AgAlTe2 (space group I-42d) by DD-RSH-CAM -> calculated fundamental gap at the DD-RSH-CAM level 2.55 eV [observed: band gap = 2.27 eV]